Computed values

1. Ca2 Ga1 Si1 (Amm2, no. 38), (010) facet, thickness t = 4.4 Å: r²SCAN E_surf 0.93 J/m²
2. Co1 Si4 Ti1 (R-3m, no. 166), (11-20) facet, thickness t = 3.6 Å: r²SCAN electronic DOS in a window of about ±0.2 eV centered on the Fermi energy 0.471 states/eV per atom
3. YIrGe (Pnma), (010) surface, 8.5 Å film: r²SCAN average nearest-neighbor distance ⟨dNN⟩ 2.580 Å, film thickness measured between the outermost atomic centers 6.827 Å, closest atom–atom distance 2.402 Å
4. Hf2TaNbC4 (I4/mmm), Cl substituting for C (next to 4 Hf, 1 Nb and 1 Ta), 1 in 16: r²SCAN substitutional energy 2.10 eV
5. Mo2 Nb1 Te8 W1 (P-6m2, no. 187), point defect Sb_Te (site 4 of 4), substitution level 1/32: HSE (remark: doubtful: the cells may differ in a second way, such as a distortion that only some of them made, so their differences needn't come from the stated change) electronic DOS in a window of about ±0.4 eV centered on the Fermi energy 0.312 states/eV per atom
6. La4 O1 (R-3m, no. 166), point defect N_O, substitution level 1/7: r²SCAN electronic DOS in a window of about ±0.4 eV centered on the Fermi energy 1.073 states/eV per atom
7. TaMo2 (I4/mmm), Pb substituting for Mo, 1 in 18: GGA-PBEsol (remark: doubtful) substitutional energy 3.03 eV
8. Pt2NiSi4 (R-3m): rMS-RPBEl electronic DOS in a window of about ±0.2 eV centered on the Fermi energy 0.330 states/eV per atom
9. Al1 Cu2 Ti3 (P4/mmm, no. 123), point defect Ti_Al^{0}, 24-site supercell: LDA electronic DOS in a window of about ±0.4 eV centered on the Fermi energy 1.146 states/eV per atom
10. Al6 Co2 Cu3 Ni1 (P1, no. 1), point defect Li_Cu (site 2 of 3), substitution level 1/9: GGA-PBEsol electronic DOS in a window of about ±0.4 eV centered on the Fermi energy 0.369 states/eV per atom, spin polarization P close to the Fermi level -0.58 %, largest on-site spin moment 0.072 μB
11. cadmium cyanamide (R-3m, no. 166), point defect Ti_Cd, substitution level 1/16: TASK net spin magnetic moment per cell 1.998 μB, largest on-site spin moment 1.615 μB
12. nickel orthosilicate (Fd-3m, no. 227), point defect Hf_Ni, substitution level 1/8: HSE calculated gap between the highest occupied and lowest unoccupied levels 0.000 eV, net spin magnetic moment per cell 12 μB, largest on-site spin moment 1.729 μB